Sc3MoCo4 in P4/mmm / PBEsol / volume 14.2 A^3/atom